Cd6Zn2SSe7 (P3m1), +4.5% biaxial strain in the (0001) plane, other dimensions held; BEEF-vdW; energy relative to the unstrained cell: 29.95 meV/atom; mean in-plane stress, positive in tension: 3.624 GPa
orthorhombic GaIn<sub>4</sub>P<sub>5</sub> (Imm2, no. 44); PET-OMAD-S+D3(BJ) (machine-learned potential) (remark: without LO-TO splitting); highest zone-center phonon frequency: 359 cm-1
trigonal CdCu<sub>3</sub>S<sub>6</sub>Zn<sub>2</sub> (P3m1, no. 156); MACE-MPA-0 (machine-learned potential); volume: 20.1 Å³/atom
trigonal BaO<sub>6</sub>PtW (P312, no. 149); HSE06 hybrid DFT; computed smallest direct gap: 3.335 eV
BeLi2SnS4 (I-4); optB88-vdW; computed smallest direct gap: 2.364 eV
tetragonal Al<sub>5</sub>As<sub>4</sub>P (I-4m2, no. 119); r2SCAN meta-GGA; formation energy: -0.65 eV/atom
tetragonal Au<sub>2</sub>BaIn<sub>2</sub> (I4/mmm, no. 139); WC; density of states within about 0.2 eV of the Fermi level: 0.600 states/eV per atom
trigonal C<sub>2</sub>HfN<sub>2</sub>Nb<sub>3</sub> (P3m1, no. 156); r2SCAN-L (remark: doubtful: it includes the strain energy of another functional's geometry); formation energy: -0.78 eV/atom
trigonal Ba<sub>3</sub>O<sub>9</sub>Sc<sub>2</sub>Zr (P-3m1, no. 164); HSEsol+SOC; density of states within about 0.4 eV of the Fermi level: 0.552 states/eV per atom
TiZrC (P3m1); GAM; resistivity times mean free path, ρλ (in the basal plane): 13.82 10⁻¹⁶ Ω m²; resistivity times mean free path, ρλ (along c): 37.54 10⁻¹⁶ Ω m²
hexagonal AsCa<sub>2</sub>Cu<sub>2</sub>Sb (P-6m2, no. 187); MACE-MPA-0 (machine-learned potential); volume: 22.0 Å³/atom
Zr4RuRh (P4/mmm); SevenNet-0 (machine-learned potential); volume: 19.6 Å³/atom
tetragonal Ag<sub>2</sub>CdI<sub>4</sub> (P-42m, no. 111); PET-MAD-S 1.6 (machine-learned potential); volume: 38.1 Å³/atom
Ca2Sn2SiP (P4mm), on the lattice of Ca2Sn2AsP; HSE03; computed band gap: 0.00 eV
tetragonal Be<sub>2</sub>SSe (P-4m2, no. 115); DFT (PBEsol); lowest optical phonon at the zone centre (negative if imaginary): 179.4 cm⁻¹; mean lattice thermal conductivity at 300 K: 86.44 W/(m K); lattice thermal conductivity across the c axis at 300 K: 95.56 W/(m K); lattice thermal conductivity along the c axis at 300 K: 68.20 W/(m K); mean lattice thermal conductivity at 300 K with a single isotope of each element: 118.5 W/(m K)
monoclinic CrIr<sub>2</sub> (C2/m, no. 12); DFT-LDA; density of states within about 0.4 eV of the Fermi level: 1.032 states/eV per atom; largest spin moment on one atom: 0.487 μB